First-principles data

Crystal & Space group & Theory & Bulk modulus B0 [GPa] \\
\hline
RbLuSb2O7 & Imma & r2SCAN & 159 \\
cadmium cobalt sulfide CdCo3S4 & P3m1 & r2SCAN+rVV10 & 69 \\
WBC & Pnma & r2SCAN & 295 \\
Er4MgMn & F-43m & r2SCAN & 46 \\
tantalum nickel boride TaNiB & P-62m & r2SCAN & 287 \\
niobium nickel silicide NbNiSi & P-62m & r2SCAN & 215 \\
thorium ruthenium boride ThRu3B2 & P6/mmm & r2SCAN & 243 \\
Pb3Se2Cl2 & C2/m & r2SCAN+rVV10 & 20 \\